| crystal | case | functional | remark | initial-state energy on the reaction path, measured from the bare neutral site and isolated HF [eV] | relative energy of the transition state (zero: separated neutral site and HF gas molecule) [eV] | energy of the final state with respect to the neutral site plus free HF [eV] |
|---|---|---|---|---|---|---|
| regular Si–O bond near the interface between amorphous InGaZnO4 and amorphous SiO2 on top of it | 0.1 Å into the amorphous InGaZnO4 from interface 2, total charge 0, reaction: Si-O + HF → Si-F + H-O | r²SCAN+rVV10 | one path at one site in one model; may include a change elsewhere in the stack; not checked against measurements | -0.27 | 1.19 | -0.03 |